Calculations on the band of the C-C stretch of CH3 bonded to C (mixed with the N-C stretch of CH2 bonded to C and N; the lower in wavenumber of 2 such; one mode per cell) at the reacting site after the step O-H* + Hf(NEtMe)4 → O-Hf(NEtMe)3* + HNEtMe on (2×1)-reconstructed Si(100) surface with each dimer capped by one OH and one H and all OH on the same side of the row (simulation cell of 1.2 nm²) with GGA-PBEsol (remark: the product may have lower forms) yield an average length of the bonds undergoing the stretching vibration of 1.523 Å. With r2SCAN+rVV10//rev-vdW-DF2, we obtain for adsorbed N2O → adsorbed NO + adsorbed N on Ru(0001) bearing 3.1 Me-amd ligands per nm² (1.59 nm² cell, Me-amd: N,N'-dimethylacetamidinate) (remark: the same calculation in rev-vdW-DF2 missed its lab check on clean surfaces' barriers; the clean surface's cell may differ in width) a TS energy shift, covered minus clean surface, gas-referenced of 0.15 eV.